1. Os₂CeB₂ [Fddd]: r2SCAN meta-GGA single-crystal elastic constant C11 284 GPa, single-crystal elastic constant C12 132 GPa, single-crystal elastic constant C13 177 GPa, single-crystal elastic constant C22 299 GPa, single-crystal elastic constant C23 73.8 GPa, single-crystal elastic constant C33 242 GPa
2. Al₃Mo₁₂Si [Pmmm]: r2SCAN meta-GGA unscreened free-carrier plasma energy ħω_p 4.37 eV, minimum principal-axis bare plasma energy ħω_p,min 4.07 eV, ħω of the lowest plasmon 21.76 eV, α_s (opaque sample) 38 %, light transmittance τ_v of a 10 nm layer 13 %, spectral width of the hyperbolic regime 0.00 eV
3. Pd5Cu2Si [Pbam]: r2SCAN meta-GGA ε_1 at 633 nm -7.6, imaginary part of the dielectric constant at a wavelength of 633 nm 18
4. Pt₃Mg₂Y [P4/mmm]: r2SCAN meta-GGA shortest Mg–Pt bond length 2.78 Å, shortest Y–Pt bond length 2.94 Å
5. PtTeBr₂ [P1̄]: r2SCAN+rVV10 5d-projected electron count per Pt site in the occupied bands 8.9, barycentre of the filled part of the Pt 5d band referenced to the valence band edge E_v -2.83 eV, 5s-projected electron count per Te site in the occupied bands 1.9, barycentre of the filled part of the Te 5s band referenced to the valence band edge E_v -11.22 eV, 5p-projected electron count per Te site in the occupied bands 3.6, barycentre of the filled part of the Te 5p band referenced to the valence band edge E_v -3.82 eV
6. C12H15Cl2NO4 [P-1]: r2SCAN+rVV10 shifted to the HSE06 gap photon energy at which the direct absorption coefficient reaches 1 μm⁻¹ 4.84 eV, theoretical onset energy in excess of the band gap E_g 0.00 eV, photon energy at which the direct absorption coefficient reaches 10 μm⁻¹ 4.92 eV, α at 589 nm (direct transitions only) 0.00 per μm, theoretical maximum power conversion efficiency of a 0.5 μm thick solar cell from direct absorption 0.0 %
7. IrRuBa₃LiO₉ [P6₃mc]: r2SCAN meta-GGA ruthenium site moment 1.30 μ_B, iridium site moment -0.98 μ_B
8. EuSrSi₂N₄ [I4̄]: r2SCAN meta-GGA 5d-projected electron count per Eu site in the occupied bands 1.0, barycentre of the filled part of the Eu 5d band referenced to the valence band edge E_v -4.34 eV, 4f-projected electron count per Eu site in the occupied bands 7.0, barycentre of the filled part of the Eu 4f band referenced to the valence band edge E_v -0.12 eV, 3p-projected electron count per Si site in the occupied bands 1.2, barycentre of the filled part of the Si 3p band referenced to the valence band edge E_v -6.59 eV
9. BaInCr2O8 [P-3]: r2SCAN+U shortest Cr–O bond length 1.63 Å, shortest In–O bond length 2.14 Å, shortest Ba–O bond length 2.91 Å
10. Ba3La3YTe8 [R-3m]: r2SCAN+rVV10 5s-projected electron count per Te site in the occupied bands 1.7, tellurium 5s band centre (filled states only, Fermi level at zero) -11.73 eV, 5p-projected electron count per Te site in the occupied bands 4.8, tellurium 5p band centre (filled states only, Fermi level at zero) -3.42 eV
11. o'-P₂O₅: r2SCAN+rVV10 shortest P–O bond length 1.44 Å
12. Ga₄Rh₅Ni [P4/mmm]: r2SCAN meta-GGA 4p-projected electron count per Ga site in the occupied bands 2.1, gallium 4p band centre (filled states only, Fermi level at zero) -4.76 eV
13. PtPdLa₂O₆ [C2/m]: r2SCAN shifted to the HSE06 gap theoretical onset energy in excess of the band gap E_g 0.78 eV, photon energy at which the direct absorption coefficient reaches 10 μm⁻¹ 3.42 eV, α at 589 nm (direct transitions only) 0.00 per μm, theoretical maximum power conversion efficiency of a 0.5 μm thick solar cell from direct absorption 3.6 %
14. PtNi₂Si₄ [R3̄m]: r2SCAN meta-GGA interband ε_2 at 3 eV 16, interband ε_2 at 5 eV 10
15. CrInZnS₄ [Imma]: r2SCAN meta-GGA total magnetic moment per atom 0.00 μ_B/atom
16. K3PrHo2Te6 [C2/m]: HSE06 hybrid DFT (remark: 4f levels left out) theoretical bandgap energy 1.90 eV
17. CoAgK₂F₆ [Immm]: r2SCAN+U electric field gradient (EFG) V_zz at cobalt nuclei 21.0 ×10²¹ V/m², η_Q(Co) 0.07, magnitude of the Co quadrupole coupling constant 213 MHz, highest zero-field quadrupole resonance frequency of the Co nuclei 45.6 MHz
18. Eu₃O₄Br [Cmcm]: r2SCAN meta-GGA electric field gradient (EFG) V_zz at bromine nuclei -6.51 ×10²¹ V/m², η_Q(Br) 0.83, magnitude of the Br quadrupole coupling constant 48.6 MHz, highest zero-field quadrupole resonance frequency of the Br nuclei 26.9 MHz
19. GaBaLiF₆ [P312]: r2SCAN meta-GGA 2p-projected electron count per F site in the occupied bands 5.7, barycentre of the filled part of the F 2p band referenced to the valence band edge E_v -1.09 eV
20. Sc2GaAl3 [Fmmm]: r2SCAN meta-GGA formation energy -0.54 eV/atom
21. ordered YTe₀.₂S₀.₈ [C2/m]: r2SCAN meta-GGA (ρλ)_max (worst transport axis) 23.8 ×10⁻¹⁶ Ω m²
22. Li₂C₅O₅·2H₂O [C2/c]: r2SCAN+rVV10 1s-projected electron count per H site in the occupied bands 0.4, barycentre of the filled part of the H 1s band referenced to the valence band edge E_v -7.92 eV, 2p-projected electron count per C site in the occupied bands 2.3, barycentre of the filled part of the C 2p band referenced to the valence band edge E_v -6.65 eV, 2p-projected electron count per O site in the occupied bands 4.8, barycentre of the filled part of the O 2p band referenced to the valence band edge E_v -4.42 eV
23. ZnIrSbO6 [P42nm]: r2SCAN meta-GGA largest sphere-integrated spin magnetisation 0.79 μ_B, energy of the lowest competing magnetic order relative to the lowest altermagnetic order -17 meV per magnetic atom
24. UHg₂TlBr₆ [Fm3̄m]: r2SCAN+U V/N 42.0 A^3/atom
25. La₃OS₂ [P3̄m1]: r2SCAN meta-GGA V/N 22.5 A^3/atom
26. CoB [Pnma]: r2SCAN meta-GGA B/G 1.98, compressional wave velocity 8.44 km s⁻¹, shear-wave speed c_s 4.64 km s⁻¹, average elastic wave velocity v_m 5.17 km s⁻¹, θ_D 785 K, minimum lattice thermal conductivity κ_min 2.6 W m-1 K-1 [lab value: Debye temperature 696 K (calorimetric, low-temperature specific heat)]
27. CdGa4Bi4S [R3m]: r2SCAN+rVV10 theoretical bandgap energy 0.00 eV
28. Mo₄V₃Nb [P4/mmm]: r2SCAN meta-GGA shortest V–Mo bond length 2.67 Å, shortest Nb–Mo bond length 2.70 Å
29. RuMgSi₂ [Cmcm]: r2SCAN meta-GGA 4d-projected electron count per Ru site in the occupied bands 7.7, ruthenium 4d band centre (filled states only, Fermi level at zero) -3.52 eV, 3p-projected electron count per Si site in the occupied bands 3.0, silicon 3p band centre (filled states only, Fermi level at zero) -4.52 eV
30. K2(OH)Cl [P21/m]: r2SCAN meta-GGA DOS effective mass m_d* of the conduction band 0.47 m_e, conduction-band effective DOS at 300 K 8.2e+18 per cm³, energy difference between the first and second conduction bands 1.71 eV, hole effective mass 26 m_e, hole DOS mass m_dh 22 m_e, effective density of states at the valence band edge at 300 K 2.5e+21 per cm³
31. PdNiBa₂O₅ [Cmc2₁]: r2SCAN+U G-modulus 37.4 GPa, E-modulus 98.0 GPa, lateral contraction ratio ν 0.31, mass per unit volume 6.36 g cm⁻³, bulk modulus B 81.1 GPa, universal elastic anisotropy index 0.83
32. TiYP [P4/nmm]: r2SCAN meta-GGA (remark: metallic, and in good metals electrons carry most of the heat) B/G 1.50, compressional wave velocity 6.38 km s⁻¹, shear-wave speed c_s 3.79 km s⁻¹, average elastic wave velocity v_m 4.20 km s⁻¹, θ_D 469 K, minimum lattice thermal conductivity κ_min 1.1 W m-1 K-1